DFT results

amorphous SiO2 with 4.1 OH per nm², reaction O-[C4H12NSi]* + Hf(MeCp)2Me2 → O-Hf(MeCp)2Me* + [C4H12NSi]Me (Hf(MeCp)2Me2 = dimethylbis(methylcyclopentadienyl)hafnium) at a full inhibitor layer of bis(dimethylamino)dimethylsilane (bound by SiMe2(NMe2)2 + H* → SiC4H12N* + C2H7N; 2.1 per nm²), 1.45 nm² cell, gas at 10 Pa by transition-state theory on rev-vdW-DF2//r²SCAN+rVV10 (remark: not checked against measurements; a higher saddle may lie on the way; from a constrained structure, not a true saddle; one patch of a glass that a learned potential made; the slab has a lower form; with estimated vibrations) → log10 of the surface reaction rate constant relative to the adsorbed state, k in s⁻¹, T = 250 °C -14.9